Computed values

| Compound | Space group | Method | Result |
|---|---|---|---|
| barium manganese sulfide (BaMnS2) | Cmcm, #63 | r2SCAN+rVV10 | elastic tensor component C11 103 GPa; elastic tensor component C12 48.3 GPa; elastic tensor component C13 25.6 GPa; elastic tensor component C22 94.3 GPa; elastic tensor component C23 31.5 GPa; elastic tensor component C33 69.6 GPa |
| lutetium niobate | C2/m, #12 | DFT (r2SCAN) | elastic tensor component C11 248 GPa; elastic tensor component C12 116 GPa; elastic tensor component C13 98.2 GPa; elastic tensor component C22 242 GPa; elastic tensor component C23 82.7 GPa; elastic tensor component C33 291 GPa |
| strontium titanium oxide (Sr2Ti7O16) | R-3, #148 | DFT (r2SCAN) | elastic tensor component C11 305 GPa; elastic tensor component C12 163 GPa; elastic tensor component C13 139 GPa; elastic tensor component C33 378 GPa; elastic tensor component C44 119 GPa; elastic tensor component C14 2.8 GPa |
| niobium cobalt boride (NbCo2B2) | Cmc2_1, #36 | DFT (r2SCAN) | elastic tensor component C11 384 GPa; elastic tensor component C12 217 GPa; elastic tensor component C13 222 GPa; elastic tensor component C22 421 GPa; elastic tensor component C23 155 GPa; elastic tensor component C33 474 GPa |
| LiRb2PO4 | Cmc2_1, #36 | DFT (r2SCAN) | elastic tensor component C44 10.3 GPa; elastic tensor component C55 10.2 GPa; elastic tensor component C66 10.0 GPa |
| barium calcium zinc oxide (BaCa2ZnO4) | Cmcm, #63 | DFT (r2SCAN) | elastic tensor component C11 201 GPa; elastic tensor component C12 66.3 GPa; elastic tensor component C13 55.6 GPa; elastic tensor component C22 204 GPa; elastic tensor component C23 55.8 GPa; elastic tensor component C33 179 GPa |
| LiC5H3O4N2·H2O | P1, #1 | r2SCAN+rVV10 | elastic tensor component C11 59.0 GPa; elastic tensor component C12 36.1 GPa; elastic tensor component C13 23.0 GPa; elastic tensor component C22 40.5 GPa; elastic tensor component C23 24.3 GPa; elastic tensor component C33 71.8 GPa |
| Ta-Fe-Ni-Pt compound Ta3Fe7NiPt | P3m1, #156 | DFT (r2SCAN) | elastic tensor component C11 306 GPa; elastic tensor component C12 127 GPa; elastic tensor component C13 106 GPa; elastic tensor component C33 348 GPa; elastic tensor component C44 69.0 GPa; elastic tensor component C14 6.6 GPa |
| C10H16BrN3 | Cc, #9 | r2SCAN+rVV10 | elastic tensor component C44 4.2 GPa; elastic tensor component C55 3.8 GPa; elastic tensor component C66 6.2 GPa; elastic tensor component C15 2.0 GPa; elastic tensor component C25 0.3 GPa; elastic tensor component C35 1.9 GPa |
| SnCdCuAgSe4 | I-4, #82 | r2SCAN+rVV10 | elastic tensor component C16 -0.1 GPa |
| HfF4·3H2O | P21/c | r2SCAN+rVV10 | elastic tensor component C46 -9.9 GPa |
| barium cadmium arsenide (Ba2Cd2As3) | C2/m, #12 | r2SCAN+rVV10 | elastic tensor component C44 35.5 GPa; elastic tensor component C55 32.4 GPa; elastic tensor component C66 25.5 GPa; elastic tensor component C15 -7.5 GPa; elastic tensor component C25 3.1 GPa; elastic tensor component C35 -3.5 GPa |
| Ba4Al3Si5 | P-6m2 | DFT (r2SCAN) | elastic tensor component C11 109 GPa; elastic tensor component C12 35.8 GPa; elastic tensor component C13 22.6 GPa; elastic tensor component C33 86.5 GPa; elastic tensor component C44 38.6 GPa |
| iron germanide (Fe9Ge) | C2/m, #12 | DFT (r2SCAN) | elastic tensor component C46 -25.5 GPa |
| kesterite Ag2ZnGeS4 | I-4 | DFT (r2SCAN) | elastic tensor component C16 -0.3 GPa |
| niobium | Cccm, #66 | DFT (r2SCAN) | elastic tensor component C44 28.3 GPa; elastic tensor component C55 20.0 GPa; elastic tensor component C66 19.8 GPa |